DFT results

At the DFT-HSE06 level, half-Heusler ScRhTe (+1.5% biaxial strain in the (001) plane) shows a calculated band gap of 0.9 eV.
According to HSEsol+SOC, BaSr$_3$CaO$_5$ (Cm) has a calculated band gap of 3.9 eV.
According to WC, Cu$_3$InRh$_2$O$_6$ (C2/m) has a calculated band gap of 0.8 eV.
At the GW (G₀W₀@HSE06) level, KNaAu2S2 (Amm2) shows a calculated band gap of 3.3 eV.
At the PBEsol+D3(BJ) level, CaZn4O5 (C2/m) shows a calculated band gap of 1.3 eV.
At the evGW@r2SCAN level, KHBrI (Pm) shows a calculated band gap of 7.2 eV.
According to DFT-HSE06, Zr$_6$In$_3$C$_2$As (Cm) has a calculated band gap of 0.0 eV.
According to DFT-HSE06, K2NiF4-type Ba$_2$SnO$_4$ (+0.5% uniaxial strain along [001]) has a calculated band gap of 4.4 eV.
According to DFT-PBEsol, cubic BaFeO3 (Pm-3m) (at 3 GPa) has a calculated band gap of 0.0 eV.
At the DFT-HSE06 level, Al$_5$AsSb$_4$ (I$\bar{4}$) (at 1 GPa) shows a calculated band gap of 1.8 eV.
According to DFT-HSE06, Mo$_6$GeSi (Pm$\bar{3}$) has a calculated band gap of 0.0 eV.
According to DFT-HSE06, MgPtPd2 (P4/mmm) (+2% biaxial strain in the (001) plane) has a calculated band gap of 0.0 eV.
According to DFT-PBEsol, InScAl$_3$Sb$_5$ (Imm2) has a calculated band gap of 0.6 eV.
According to r2SCAN+rVV10+SOC, KY$_2$NbO$_6$ (C2/m) (on the lattice of KLa2NbO6) has a calculated band gap of 4.1 eV.
At the DFT-HSE06 level, CuAuAl2O4 (P-6m2) (1 + 1 superlattice) shows a calculated band gap of 2.1 eV.
According to r2SCAN+D3(BJ), SrCu$_2$GeSi (I4mm) (on the lattice of SrAg2GeSi) has a calculated band gap of 0.0 eV.
At the sX-LDA level, LiHgBr$_3$ (C2/m) (+1% biaxial strain in the (001) plane, other dimensions held) shows a calculated band gap of 2.7 eV.
At the optB86b-vdW level, RbInBr$_3$ (Imm2) shows a calculated band gap of 2.5 eV.
At the DD-RSH-CAM level, KIrS$_2$ (R$\bar{3}$m) shows a calculated band gap of 2.7 eV.
According to DFT-HSE06, PbZnS$_2$ (Pmn2$_1$) has a calculated band gap of 2.5 eV.
At the DFT-r2SCAN level, Zr$_3$Pt$_2$RuZn$_3$ (P$\bar{6}$2m) shows a calculated band gap of 0.0 eV.
At the AM05 level, ZrTi$_2$Ga$_4$ (I4/mmm) shows a calculated band gap of 0.0 eV.
At the DFT-HSE06 level, BePbSb$_2$ (I$\bar{4}$2d) shows a calculated band gap of 0.0 eV.
According to AM05, YCuAg3Zn2 (Fmm2) has a calculated band gap of 0.0 eV.
At the vdW-DF3-opt1 level, CuSn$_4$ (Ccce) shows a calculated band gap of 0.0 eV.
According to DFT-HSE06, MgZn3TeS2Se (Amm2) has a calculated band gap of 1.6 eV.
At the DFT-HSE06 level, CuPbAsO4 (P-1) shows a calculated band gap of 3.3 eV.
According to DFT (LDA), GaB4P4Sb (Imm2) has a calculated band gap of 0.0 eV.
According to DFT (LDA), ilmenite-type ZnGeO$_3$ (R$\bar{3}$) has a calculated band gap of 2.6 eV.
At the DFT-HSE06 level, TaTiMo$_2$ (Cmmm) shows a calculated band gap of 0.0 eV.
According to DFT-r2SCAN, TaMnIrAl (F$\bar{4}$3m) (-0.75% uniaxial strain along [111]) has a calculated band gap of 0.2 eV.
According to DFT-HSE06, K$_2$PdSe$_2$ (Immm) has a calculated band gap of 1.7 eV.